Simulation summary

When the three-step Ru(butadiene)(ethylbenzene)/O2/CH3OH thermal ALD process for Ru on Ru(0001) (doses: 10 Pa for 2 s then 100 Pa for 10 s then 100 Pa for 10 s, with 5 s purges, PhEt: ethylbenzene) is calculated with a mean-field microkinetic model on rev-vdW-DF2 (worse than guessing on published processes) (remark: this model missed its lab check; the precursor already loosens a ligand as it lands; the model has no sink for the precursor's carbon, so any that stays limits growth; no sign that the precursor is stable; rests on which adsorbates are assumed to crowd each other; the precursor may go on decomposing, so the real window may end far lower; the film may be impure), the upper edge of the ALD window within the scanned range of 50 to 400 °C is 400 °C. When thermal ALD of rhodium on Rh(211) with RhCp(C2H4)2 as the precursor, O3 as the first co-reactant and H2 as the second (doses: 10 Pa for 2 s then 100 Pa for 10 s then 100 Pa for 10 s, with 5 s purges) is calculated with a mean-field microkinetic model on RPBE//rev-vdW-DF2 (worse than guessing on published processes) (remark: this model missed its lab check; every site acts as a step edge in the model; the precursor already loosens a ligand as it lands; the model has no sink for the precursor's carbon, so any that stays limits growth; no sign that the precursor is stable; saturation is unsure, as dense layers rebuild the surface; the window has gaps; near this end, the outcome rests on a by-product's vapour pressure, which is very unsure), the upper edge of the ALD window within the scanned range of 50 to 400 °C is 350 °C. When Ir(111) surface under thermal ALD of Ir with Ir(CH2CHCH2)3, O2 and NH3 supplied in turn (doses: 10 Pa for 2 s then 100 Pa for 10 s then 100 Pa for 10 s, with 5 s purges) is calculated with a mean-field microkinetic model on rev-vdW-DF2 (worse than guessing on published processes) (remark: this model missed its lab check; the precursor already loosens a ligand as it lands; the model has no sink for the precursor's carbon, so any that stays limits growth; no sign that the precursor is stable; rests on which adsorbates are assumed to crowd each other; the precursor may go on decomposing, so the real window may end far lower; the film may be impure; near this end, the outcome rests on a by-product's vapour pressure, which is very unsure), the upper edge of the ALD window within the scanned range of 50 to 400 °C is 325 °C.